First-principles data

We ran r2SCAN meta-GGA on La2PtNi (No. 26) and found that its near-Fermi-level density of states (DOS, window half-width ≈ 0.2 eV) is 0.682 states/eV per atom.

We ran DFT (PBEsol) on Al2PAs (No. 115) and found that its mean atomic volume is 22 Å³/atom.